Calculated properties

* Bi3SbTe6 in Cm, sheet, 2 layers: r²SCAN+rVV10 (remark: doubtful) electron affinity 4.39 eV